cubic indium monophosphide in F-43m, #216, complex of antisite P on the In sublattice and C incorporated on the P sublattice, trigonal C_3v center, charge q = +1 by PBEsol at r2SCAN's lattice (remark: further local modes may be missing) → d(C–P) at the defect (64-atom host supercell, 1 k-point) 1.799 angstrom
monoclinic zirconium(IV) oxide in P2_1/c, #14, Cu incorporated on the Zr sublattice, charge -1, atom: O with 1 Cu at 1.82 Å and 2 Zr at 2.06 to 2.19 Å, 1.8 Å from the defect by HSE06 ΔSCF on r2SCAN geometries (remark: such values missed their lab check; the ground state's spin is unsure) → O 1s binding energy shift with respect to the corresponding site in the pristine bulk -0.10 eV, O 1s core-level binding energy shift relative to the average over O sites in the perfect crystal -0.35 eV
solid Ho(bipy)(hfac)3, molecular crystal, space group P21/c, 8 formula units per primitive cell, an ordered model of a disordered crystal by r2SCAN-D4//rev-vdW-DF2 (remark: the same calculation in rev-vdW-DF2 missed its lab check on differences between like compounds) → sublimation energy excluding zero-point and thermal contributions 158.6 kJ/mol, ΔH_sub(298 K) estimated as ΔE_static − 2RT 153.7 kJ/mol, dispersion component (D4) of the static energy of sublimation 104.0 kJ/mol
HfO2 + 6.25 at.% Sr + 6.25 at.% Mo (cation basis), orthorhombic Pbca, antipolar, unstressed, disorder represented by a single Hf28Sr2Mo2O64 quasirandom cell by DFT-LDA (remark: not checked against measurements) → smallest pseudocubic lattice constant 4.979 angstrom, length of the middle pseudocubic axis 5.030 angstrom, long-axis lattice parameter of the pseudocubic cell 5.184 angstrom
hexagonal lanthanum sesquioxide in P-3m1, #164, complex of Sr incorporated on the La sublattice and Si incorporated on the La sublattice, charge +1, spin 1/2, about C1 symmetry, nucleus: O with 5 La at 2.61 to 2.81 Å and 3 O at 2.80 to 2.98 Å, with the most spin by HSE (remark: a lower, rearranged state exists) → smallest-magnitude principal value of the ¹⁷O hyperfine tensor 81.6 MHz, oxygen-17 hyperfine interaction tensor eigenvalue with the middle absolute value 82.2 MHz, ¹⁷O HFC principal value Aii (greatest in magnitude) -295 MHz, core spin-polarisation contribution to A_iso(¹⁷O) 108 MHz
amorphous oxide with a metal composition of In:Ga:Zn = 2:1:3, Zn atom (bonded to 4 O at 1.89 to 2.03 Å), melt-quench model no. 5, without defects by LAK on r2SCAN geometries (remark: such values missed their lab check; a learned potential made the glass) → C_Q(⁶⁷Zn) -24.5 MHz
AlN(10-10), with one NH2 on each top Al and one H on each top N, band of the symmetric N-C stretch of CH3 bonded to N (3 modes per cell) at the reacting site after the step N-H* + Hf(NMe2)4 → N-Hf(NMe2)3* + HNMe2, 0.9 nm² cell by GGA-PBEsol (remark: the product may have lower forms) → harmonic vibrational frequency (intensity-weighted average) 962 cm^-1
a single Hf adatom at an A step (with a square microfacet) of Cu(111) by r2SCAN+rVV10 (remark: the adatom is metastable, as it's lower once it enters or rearranges the surface) → energy change for attachment to the step from the lower terrace, relative to the terrace site -1.156 eV
clean Si(001)-(2×1) surface, εxx = εyy = +3.0%, reaction C (second layer) + Si (top layer) → C (top layer) + Si (second layer) (direct exchange between the top two layers; the two bonded atoms swap places directly, with no adatom or vacancy to help), 2.51 nm² simulation cell by RPBE//r2SCAN+rVV10 (remark: not checked against measurements; a bare dimer is flat rather than buckled in some state; a structure isn't fully relaxed; its electronic state is in doubt; on this stretched face a flat dimer may be lower; the path was followed in a higher electronic state; the reference surface relaxed to a lower form; the surface rearranged as it relaxed) → energy barrier 1.42 eV
borophosphosilicate glass with three B and two P to 14 Si (modelled as Si28B6P4O75), reaction P-O + HBr → P-Br + H-O of one molecule with one P-O bond, at one 1.58 Å bond picked for a low transition state and for a low product, with the attacked P bonded to 4 O, and the leaving O to 1 P and 1 Si at an angle of 137° to the bond by PBE0-D3(BJ) on r2SCAN+rVV10 geometries (remark: the glass is a bond-switching model) → calculated gamma-point energy gap of the simulation cell before exposure to the molecule 7.73 eV, calculated Eg (supercell, Γ, pre-reaction complex) 6.80 eV, calculated Γ-point electronic gap of the cell in the reaction's final state 7.64 eV
amorphous Ga-Zn oxide (Ga:Zn = 2:1), Ga atom (bonded to 4 O; 3.54 Å from the defect) at interstitial H (charge -1; as H on metal; nearest metals Ga at 1.5 Å, Ga at 3.3 Å, Zn at 3.3 Å, Ga at 3.3 Å and Ga at 3.4 Å) by r²SCAN (remark: such values missed their lab check; a learned potential made the glass; usually not the lowest form at this charge; includes a lasting rearrangement of the glass) → ⁷¹Ga quadrupole coupling constant (C_Q) 10.6 MHz, EFG asymmetry parameter η 0.06
amorphous CaMgSi2O6, reaction Si-O + HF → Si-F + H-O of one molecule with one Si-O bond, at one 1.6 Å bond picked as typical, with the attacked Si bonded to 4 O, and the leaving O to 1 Si, 1 Mg and 1 Ca at angles of 118° and 144° to the bond by r2SCAN+rVV10 (remark: this method missed its lab check on reaction energies; a learned potential made the glass; other bonds change too; the search is unsure in glasses with a metal; the molecule splits at another bond first) → reaction energy relative to the gas-phase molecule and the pristine glass (negative = exothermic) -0.31 eV